tricarbonyl(2,3-dimethylbutadiene)ruthenium adsorbed on W(110), with half a layer of O in threefold hollows (2×1), adsorbed without dissociation, 0.88/nm² | vdW-DF2 (remark: at best metastable, as a reacted form is lower in r2SCAN+rVV10) | shortest bond from adsorbate C to surface W: 2.22 Å